Computed values

compound	symmetry	system	method	result
trigonal Cu$_{2}$Al$_{3}$	#164	-2% biaxial strain in the (0001) plane	WC	DOS near E$_{F}$ (about ±0.2 eV) 0.237 states/eV per atom
211 MAX phase Nb$_{2}$AlC	-	at 4 GPa	PBEsol	DOS near E$_{F}$ (about ±0.2 eV) 0.383 states/eV per atom
zinc-blende SnGe	-	-3% biaxial strain in the (001) plane	SCAN	DOS near E$_{F}$ (about ±0.2 eV) 0.033 states/eV per atom
trigonal ZrHf$_{2}$C$_{3}$	#164	-	r²SCAN+rVV10	DOS near E$_{F}$ (about ±0.2 eV) 0.122 states/eV per atom
AgAl	I41/amd	-	LDA	DOS near E$_{F}$ (about ±0.2 eV) 0.348 states/eV per atom; mean Fermi speed 9.923 10⁵ m/s
AlB2-type TiB2	P6/mmm	-	RPBE	DOS near E$_{F}$ (about ±0.2 eV) 0.126 states/eV per atom
NiAs-type PtSn	-	-1.2% biaxial strain in the (0001) plane	optB88-vdW	DOS near E$_{F}$ (about ±0.2 eV) 0.409 states/eV per atom; mean Fermi speed 8.761 10⁵ m/s; strain energy E$_{s}$ 4.380 meV atom⁻¹; average in-plane normal stress (+ tensile, − compressive) -2.905 GPa
rock-salt LaS	Fm-3m	+2% biaxial strain in the (001) plane	r2SCAN	DOS near E$_{F}$ (about ±0.2 eV) 0.588 states/eV per atom; mean Fermi speed 6.829 10⁵ m/s; direction-averaged Drude plasma frequency 5.638 eV; basal-plane Drude plasma energy ħω_p 5.545 eV; c-axis Drude plasma frequency 5.818 eV; directionally averaged resistivity–mean free path product 11.69 10⁻¹⁶ Ω m²